Compound; Symmetry; System; Theory; Remark; Result
Si; -; neutral interstitial copper, supercell size: 32 atoms, reference: pure elements; WC; doubtful: it includes the strain energy of another functional's geometry; defect formation energy 1.4 eV
orthorhombic ZrTiSi4; #38; neutral silicon vacancy (site 1 of 4), 30-site supercell; revPBE; -; near-Fermi-level density of states (DOS, window half-width ≈ 0.4 eV) 0.303 states/eV per atom
tetragonal SnP(100) surface; -; d_slab = 7.7 Å; PW91; doubtful; near-Fermi-level density of states (DOS, window half-width ≈ 0.2 eV) 0.388 states/eV per atom
rhombohedral MgHgTe2(11-20) surface; #160; d_slab = 6.9 Å; DFT (LDA); -; VBM depth below vacuum 5.4 eV